Compound  Symmetry  Functional  Formation energy per atom [eV atom⁻¹]
ordered Cd$_{0.5}$Zn$_{0.5}$Te  P$\bar{4}$m2  HSEsol  -0.6